First-principles data

r²SCAN predicts that Pd6CuIn3 [P2_1/m] has a formation energy from the elements of -0.46 eV atom⁻¹.
r²SCAN gives Mg2NiCu5 [P4/mmm] a formation energy from the elements of -0.02 eV atom⁻¹.
r²SCAN gives Sc2Au2GeSi [Pm] a formation energy from the elements of -0.76 eV atom⁻¹.
r²SCAN predicts that ZrTiGe [P4/nmm] has a formation energy from the elements of -0.83 eV atom⁻¹.
r²SCAN+rVV10 predicts that LaGaBi2 [P6/mmm] has a formation energy from the elements of -0.69 eV atom⁻¹.
r²SCAN gives Fe2RhPt [P4/mmm] a formation energy from the elements of -0.26 eV atom⁻¹.
r²SCAN gives ScMgSn2 [I4/mmm] a formation energy from the elements of -0.34 eV atom⁻¹.
r²SCAN+rVV10 gives SrZnSnSe4 [Ama2] a formation energy from the elements of -1.10 eV atom⁻¹.